Calculated properties

| Crystal | Space group | System | Theory | Remark | Calculated bandgap [eV] |
|---|---|---|---|---|---|
| NiHf | #166 | - | r2SCAN | - | 0.00 |
| CsTmS2 | #166 | +2% biaxial strain in (0001), no Poisson relaxation | r2SCAN | - | 0.16 |
| CsRbWO4 | #82 | in the CsRbOsO4 lattice | DD-r2SCANH | - | 8.38 |
| VW3O8 | #71 | - | HSE06 | - | 0.00 |
| BaSrAgBi | #216 | -1% isotropic strain within the (111) plane | HSE06 | - | 0.15 |
| ordered MgNi5As1.5P0.5 | #5 | +1.5% isotropic strain within the (010) plane | SCAN+rVV10 | - | 0.00 |
| Ta4Co3 | P6/mmm | - | WC | - | 0.00 |
| Sn3Te4 | #166 | +1.5% isotropic strain within the (0001) plane | LDA (VWN) | - | 0.00 |
| Ti2Co3Cu | #166 | - | mBEEF | doubtful | 0.00 |
| CoCu2Al4 | #12 | - | PBEsol | - | 0.00 |
| LaGaO | #129 | - | HSE06 | - | 0.00 |
| C6H4BrNO | #4 | at a pressure of 2 GPa | rVV10 | - | 0.73 |